First-principles data

Q: What does r2SCAN on r2SCAN+rVV10 geometries give for a surface W atom (bonded to 10 W, and to C and O of the adsorbate; level with the adsorbate-free surface's top heavy atom; one of 2 alike) beside the adsorbed product of the step Co(C5H5)(CO)* → Co(C5H5)* + CO* (earlier: CoCp(CO)2 dissociates at its bond to CO) on pristine W(110) (surface coverage 0.88 nm⁻²) (remark: the product may have lower forms)?
A: The ground-state q_Bader(W) is 0.25 e, the W Bader charge (core-hole state, incl. hole charge) is -0.32 e and the spread of the W 4f7/2 initial-state shifts across like atoms (highest minus lowest) is 0.08 eV.